First-principles data

Calculations on the scandium zirconium carbide Sc3ZrC2 [R-3m] with DFT (r2SCAN) yield a ΔHf of -0.60 eV per atom. With DFT (r2SCAN), we obtain for the titanium bismuth oxide Ti4Bi3O2 [P4/mmm] (treated as non-magnetic) an average volume per atom of 21.6 Å³/atom. Calculations on Ga7 Ge6 Li3 N16 [P6_3] with hybrid DFT (HSE06) yield a computed smallest direct band-gap energy Eg,dir of 3.57 eV and a computed fundamental gap including spin–orbit effects of 3.57 eV. Calculations on IrGe [Pnma] with DFT (r2SCAN) yield a ρ of 14.08 g/cm³, a formation energy with respect to competing phases of -15 meV per atom, a cohesive energy (E_coh) of 5.84 eV per atom and a D(EF) of 0.51 per eV per atom. With DFT (r2SCAN), we obtain for the (001) facet of Sc-W-Os compound ScWOs [Imma] a surface energy γ of 2.81 J/m². With r2SCAN+rVV10, we obtain for Ba1 S4 Se3 [P3] an area fraction of the dominant facet family in the Wulff shape of 80 % and a formation energy of a 5 nm nanoparticle of -0.525 eV per atom. Calculations on In2AlP3 [Cc] with a search for surface states (r2SCAN) (remark: may differ on a face or cut of like energy) yield a computed intrusion of empty surface bands into the bulk gap of 0.29 eV, a computed extent of occupied surface states into the band gap of 0.00 eV and a computed portion of the bandgap spanned by surface states of 0.29 eV. With r2SCAN+rVV10, we obtain for the (102) facet of thallium zinc chloride Tl3ZnCl5 [I4/mcm] a surface energy γ of 0.30 J/m². With DFT (r2SCAN), we obtain for lakargiite (calcium zirconium oxide) a mean specific surface energy of the Wulff polyhedron of 1.36 J/m², an area fraction of the dominant facet family in the Wulff shape of 43 %, an ECS flatness of 1.01, an elongation of the Wulff shape of 1.04, an equilibrium morphology sphericity of 0.94 and a formation energy of a 5 nm nanoparticle of -3.455 eV per atom. Calculations on the (103) surface of InCl [I-42m] with r2SCAN+rVV10 yield a surface energy γ of 0.24 J/m². Calculations on Cs2PdS [Cmcm] with hybrid DFT (HSE06) yield a ΔHf of -0.81 eV per atom. With DFT (r2SCAN), we obtain for the (010) surface of CrPt4Ga2 [P-1] an adsorption energy of the undissociated H2O molecule with the r²SCAN meta-GGA of -0.55 eV. Calculations on Mg7Ta6O15 [Pm-3n] with DFT (r2SCAN) yield an average volume per atom of 11.0 Å³/atom. With DFT (r2SCAN), we obtain for CsAsF6 (cesium hexafluoroarsenate) [R-3m] a computed energy gap of 6.70 eV. Calculations on the yttrium germanide Y6Ge17 [P-62m] with DFT (r2SCAN) yield a mean specific surface energy of the Wulff polyhedron of 0.56 J/m², an area fraction of the dominant facet family in the Wulff shape of 54 %, an ECS flatness of 2.59, an elongation of the Wulff shape of 1, an equilibrium morphology sphericity of 0.80 and a formation energy of a 5 nm nanoparticle of -0.320 eV per atom. With hybrid DFT (HSE06), we obtain for C32 Eu1 N32 Ni8 Zn7 [P-42m] a computed energy gap of 2.10 eV. With DFT (r2SCAN), we obtain for the (130) facet of Pd-Al compound PdAl3 [Cmcm] a work function φ of 4.45 eV. With DFT (r2SCAN), we obtain for the (0001) B2 Ca1 Cu2 Na1 Pt6 surface [P6/mmm] (slab: large) a DFT-r2SCAN adsorption energy of atomic hydrogen of -0.81 eV. Calculations on the gallium thorium nitride GaThN [Cmcm] with r2SCAN+rVV10 yield a magnetization M of 0.00 Bohr magnetons per atom. Calculations on the strontium palladium boride SrPd4B [P6/mmm] with DFT (r2SCAN) yield a rigidity modulus of 48 GPa and a tensile modulus of 129 GPa. Calculations on the magnesium zinc oxide MgZn5O6 [Cmc2_1] with hybrid DFT (HSE06) yield an average volume per atom of 11.9 Å³/atom. Calculations on Na1 O8 Sb3 [P2_1/c] with the study of doping limits (r2SCAN, against HSE06's band edges) yield a VBM-referenced Fermi energy at the hole-doping limit of 1.66 eV and an E_CBM − E_pin for n-type doping of -0.90 eV. With DFT (r2SCAN), we obtain for the (111) surface of Li2Ba2AsP [Pmmn] a surface energy γ of 0.59 J/m². Calculations on the titanium tin oxide Ti2SnO6 [P4_2/mnm] with DFT (r2SCAN) yield an ion-clamped dielectric constant (r²SCAN) of 5.84. With the study of adsorption in the RPA (on RPBE's orbitals and structures), we obtain for the (0001) facet of vanadium palladium carbide V3Pd2C2 [R-3m] (sites: 2) a RPA energy of atop CO relative to its most stable non-atop site of -0.11 eV. With r2SCAN+rVV10, we obtain for CdSc2Se4 [Fd-3m] a rigidity modulus of 21 GPa and a tensile modulus of 57 GPa. Calculations on the (001) facet of magnesium hafnium nitride MgHfN2 [I4_1/amd] with r2SCAN+rVV10 yield a surface energy γ of 1.63 J/m². Calculations on the (100) facet of calcium tin telluride Ca2Sn5Te8 [P4/mmm] with r2SCAN+rVV10 yield a surface energy γ of 0.34 J/m². Calculations on a neutral Pt vacancy in ScPt7 [Fm-3m] (Pt-rich) with DFT (PBEsol) yield a defect formation enthalpy ΔHf of 1.38 eV. Calculations on the vanadium boride V2B5 [C2/m] with DFT (r2SCAN) yield an average volume per atom of 7.6 Å³/atom. Calculations on C14 Cs2 Te3 [P1] with r2SCAN+rVV10 yield a magnetization M of 0.00 Bohr magnetons per atom. With r2SCAN+rVV10, we obtain for B1 C18 F15 O2 [P-1] a K0 of 13 GPa.